DFT results

When a neutral Ba vacancy in Ba2CdH6 (No. 139) (45 atoms/cell) is calculated with r2SCAN+rVV10, the calculated largest energy gap near the Fermi level is 1.876 eV and the calculated HOMO-LUMO gap is 0.000 eV.
We ran r2SCAN meta-GGA on a Ca substitutional on Ba in Ba2Se3 (No. 36) (1 out of 12) and found that its ΔE_sub is 0.6 eV.
We ran DFT (PBEsol) on a 2D sheet of Hf2ZrS4Se2 and found that its electron affinity (EA) is 5.2 eV.
We ran AM05 on a neutral Al-on-As antisite defect (site 1 of 3) in Ga2Al4As3Sb3 (No. 6) (pure-element reservoirs, 24-atom supercell) (remark: doubtful: it includes the strain energy of another functional's geometry) and found that its energy of formation is 2.2 eV.
When CrCo3 (No. 221) is calculated with DFT (PBEsol), the compression modulus is 198 GPa.
We ran HSE12s on the Sr2AgBi (110) surface (No. 225) (d_slab = 5.6 Å) and found that its electron affinity (EA) is 2.8 eV.
We ran DFT (PBEsol) on a (0001) film of Mg2CuAl (about 13 Å thick (on the ordered crystal's own axes)) and found that its DOS near EF (about ±0.2 eV) is 0.341 states/eV per atom.
We ran HSE06 hybrid DFT on an O substitutional on S in Sc2SbS (No. 166) (1 out of 7) (remark: doubtful: it includes the strain energy of another functional's geometry) and found that its ΔE_sub is -0.1 eV.
When MgCdAgInS4 (Cm) is calculated with r2SCAN meta-GGA, the compression modulus is 57 GPa.
When the La2Ir2Pt2P3 (100) surface (No. 119) (d_slab = 8.2 Å) is calculated with DFT (PBEsol), the DOS near EF (about ±0.2 eV) is 0.548 states/eV per atom.
When Pd5S2 (No. 15) is calculated with DFT (PBEsol), the DOS near EF (about ±0.4 eV) is 0.605 states/eV per atom, the arithmetic mean of the Voigt and Reuss shear moduli is 31.37 GPa, the Hill-averaged Young's modulus is 88.32 GPa, the Hill-averaged Poisson ratio is 0.408, the isotropic aggregate VP is 4.568 km s⁻¹ and the speed of sound (shear waves, polycrystal) is 1.804 km s⁻¹.
When Nb3Mo3PbGe (R3) is calculated with r2SCAN meta-GGA, the average volume per atom is 17 Å³ per atom.
We ran HSE06 hybrid DFT on the Sr5Ga2 (001) surface (No. 15) (d_slab = 8.1 Å) (remark: doubtful: it includes the strain energy of another functional's geometry) and found that its E_surf is 0.5 J/m².
We ran DFT-LDA on a neutral Zr vacancy in BaZrP2 (No. 166) (pure-element reservoirs, 28-atom supercell) (remark: doubtful: it includes the strain energy of another functional's geometry) and found that its energy of formation is 7.0 eV.
When the (001) surface of cubic CaZrF6 (Fm-3m) (8.5 Å film) is calculated with DFT (PBEsol), the ionisation energy is 9.7 eV.
We ran DFT-LDA on BiSbV2O8 (No. 82) (remark: doubtful: the cell and its end members may not have kept one structure) and found that its mixing enthalpy with respect to I41/a BiVO4 and I41/a SbVO4 is 2.908 meV atom⁻¹.
We ran DFT (PBEsol) on Mo2PtC (No. 164) and found that its DOS near EF (about ±0.2 eV) is 0.728 states/eV per atom, its ⟨vF⟩ is 4.303 10⁵ m/s, its arithmetic mean of the Voigt and Reuss shear moduli is 130.1 GPa, its Hill-averaged Young's modulus is 340.1 GPa, its C11 is 425.6 GPa and its C12 is 193.6 GPa.
When a neutral Co-on-Ru antisite defect (site 2 of 2) in Ru3CoNi2Al6 (No. 139) (pure-element reservoirs, 24-atom supercell) is calculated with MACE-MPA-0 (machine-learned potential), the energy of formation is 0.3 eV.
When Ba6Au3Cu9ZnAs11 (C222) is calculated with SG4, the DOS near EF (about ±0.4 eV) is 0.350 states/eV per atom.
When the RaAs2O6 (11-20) surface (No. 162) (d_slab = 9.9 Å) is calculated with r2SCAN meta-GGA, the ionisation energy is 7.1 eV.
When PdTl2Br4Cl2 (No. 139) is calculated with mTASK (remark: doubtful), the direction-averaged hole mass mh (harmonic mean) is 1.254 m0.
Experiment gives Zr2Si (CuAl2 type, I4/mcm) a formation enthalpy of -50 kcal/mol, or -0.723 eV/atom (298 K). When Zr2Si (No. 139) is calculated with DFT-LDA (remark: doubtful: it includes the strain energy of another functional's geometry), the formation energy from the elements is -0.8 eV atom⁻¹.
We ran r2SCAN meta-GGA on a (101)-oriented slab of CaCu4Zn2 (roughly 8 angstroms thick, using the ordered phase's crystallographic axes, outermost copper atoms replaced by silver) and found that its DOS near EF (about ±0.2 eV) is 0.446 states/eV per atom.
We ran DFT (PBEsol) on a neutral I vacancy (next to 1 Ga, 3 In and 2 Na) in NaIn2GaI4 (No. 10) (pure-element reservoirs, 32-atom supercell) and found that its energy of formation is 2.8 eV.
When a 2D sheet of WTe2 is calculated with HLE17, the electron affinity (EA) is 4.9 eV.
When a neutral Te vacancy (site 3 of 7) in W2Mo2STe7 (P3m1) (36-atom cell) is calculated with r2SCAN+rVV10, the average outward movement of the atoms coordinating the defect site is 0.130 angstrom and the largest displacement of a host atom is 0.240 angstrom.
When PbSn2HgTe4 (P2/m) is calculated with HISS, the DOS near EF (about ±0.4 eV) is 0.226 states/eV per atom.
When the gamma-MnO2 (001) surface (No. 12) (d_slab = 6.0 Å) is calculated with DFT (PBEsol) (remark: not the ground state), the largest on-site spin moment is 2.558 μB.
When a 2D sheet of FePd2O6 is calculated with HSE06 hybrid DFT, the largest on-site spin moment is 2.165 μB.
When a neutral Se-on-As antisite defect in Y6SiAs2Se3 (No. 12) (pure-element reservoirs, 36-atom supercell) is calculated with r2SCAN meta-GGA, the energy of formation is -0.4 eV.
We ran PBEsol+D3 on ordered Zn0.75Cd0.25SnAs1.5Sb0.5 (No. 1) (remark: doubtful: it includes the strain energy of another functional's geometry) and found that its formation energy from the elements is 0.0 eV atom⁻¹.
We ran r2SCAN+D3(BJ) on the LaAuSn (110) surface (No. 216) (d_slab = 9.7 Å) and found that its ionisation energy is 3.4 eV.